Simulation summary

Q: What does r2SCAN give for Hf diffusion along the coincidence interface between Rh (111) and the O-terminated (0001) face of α-quartz SiO₂ (matched at 13:4 surface cells, rotated by 13.9°, SiO2 strained by -1.5% and -1.5%) (remark: this method missed its lab check; an idealized interface; metastable, as the host can rebuild around the defect)?
A: The relative energy of the substitutional Hf–vacancy pair on Rh sites, referenced to the most stable Hf state there is 0.35 eV and the ΔE of the Hf interstitial or interstitialcy vs. the most stable Hf configuration there is 0.01 eV.